DFT results

Within the study of adsorption in HSE06+D4 (starting from r2SCAN's structures), the (001) facet of ZnGeMoO6 [P-42_1m, tetragonal] is found to have a HSE06-D4 adsorption energy of OH of 2.86 eV.
The (110) facet of Sc2Cu2O5 [Pna2_1, orthorhombic] was studied in the study of adsorption in HSE06+D4 (starting from r2SCAN's structures), where its HSE06-D4 adsorption energy of OH equals 0.37 eV.
The (110) facet of CrMnLaSr3O8 [Amm2, orthorhombic] was studied in the study of adsorption in HSE06+D4 (starting from r2SCAN's structures), where its HSE06-D4 adsorption energy of OH equals 0.16 eV.
Within the study of adsorption in HSE06+D4 (starting from r2SCAN's structures), the (0001) surface of KNb3Mo2O14 [R-3m] (slab: large) is found to have a HSE06-D4 adsorption energy of OH of 2.45 eV.
The (001) facet of Nb3RbO8 [P2_1/m, monoclinic] (slab: large) was studied in the study of adsorption in HSE06+D4 (starting from r2SCAN's structures), where its HSE06-D4 adsorption energy of OH equals 2.39 eV.
Within the study of adsorption in HSE06+D4 (starting from r2SCAN's structures), the (101) facet of anatase TiO2 [I4_1/amd, tetragonal] (slab: large) is found to have a HSE06-D4 adsorption energy of OH of 2.56 eV.
The (001) surface of LiMnFeO4 [P4122] (slab: large) was studied in the study of adsorption in HSE06+D4 (starting from r2SCAN's structures), where its HSE06-D4 adsorption energy of OH equals 0.70 eV.
Within the study of adsorption in HSE06+D4 (starting from r2SCAN's structures), the (001) facet of Nb2O5 [Pmmn, orthorhombic] (slab: large) is found to have a HSE06-D4 adsorption energy of OH of 2.14 eV.
The (10-14) facet of HfMgO3 [R-3, rhombohedral] (slab: large) was studied in the study of adsorption in HSE06+D4 (starting from r2SCAN's structures), where its HSE06-D4 adsorption energy of OH equals 1.51 eV.
Within the study of adsorption in HSE06+D4 (starting from r2SCAN's structures), the (110) facet of β-CrAsO4 (slab: large) is found to have a HSE06-D4 adsorption energy of OH of 1.28 eV.
Within the study of adsorption in HSE06+D4 (starting from r2SCAN's structures), the (001) surface of MgNiTi3SnO10 [P-1] is found to have a HSE06-D4 adsorption energy of OH of 0.86 eV.
The (100) surface of FeGa3O6 [P-1] (slab: large) was studied in the study of adsorption in HSE06+D4 (starting from r2SCAN's structures), where its HSE06-D4 adsorption energy of OH equals 2.25 eV.
Within the study of adsorption in HSE06+D4 (starting from r2SCAN's structures), the (0001) surface of NiAs2O6 [P-31m] (slab: large) is found to have a HSE06-D4 adsorption energy of OH of 1.42 eV.
The (001) facet of TiMn2O5 [Cmcm, orthorhombic] (slab: large) was studied in the study of adsorption in HSE06+D4 (starting from r2SCAN's structures), where its HSE06-D4 adsorption energy of OH equals 1.51 eV.
Within the study of adsorption in HSE06+D4 (starting from r2SCAN's structures), the (0001) facet of Ta4Ni5O15 [R-3, rhombohedral] (slab: large) is found to have a HSE06-D4 adsorption energy of OH of 1.28 eV.
Within the study of adsorption in HSE06+D4 (starting from r2SCAN's structures), the (001) facet of V3Pb3SrTlO12 [P-1, triclinic] (slab: large) is found to have a HSE06-D4 adsorption energy of OH of 1.82 eV.
Within the study of adsorption in HSE06+D4 (starting from r2SCAN's structures), the (0001) surface of BiTa7O19 [P-6c2] is found to have a HSE06-D4 adsorption energy of OH of 0.68 eV.
Within the study of adsorption in HSE06+D4 (starting from r2SCAN's structures), the (010) facet of Bi4PbSi5O18 [Pm, monoclinic] (slab: large) is found to have a HSE06-D4 adsorption energy of OH of 2.32 eV.
Within the study of adsorption in HSE06+D4 (starting from r2SCAN's structures), the (010) surface of Bi8Al2CrSi9O36 [Pm] (slab: large) (remark: on one of two sides that nearly tie) is found to have a HSE06-D4 adsorption energy of OH of 2.54 eV.
The (100) facet of triclinic W2La2O9 was studied in the study of adsorption in HSE06+D4 (starting from r2SCAN's structures), where its HSE06-D4 adsorption energy of OH equals 2.35 eV.
Within the study of adsorption in HSE06+D4 (starting from r2SCAN's structures), the (0001) facet of WLa6O12 [R-3, rhombohedral] (slab: large) is found to have a HSE06-D4 adsorption energy of OH of 1.20 eV.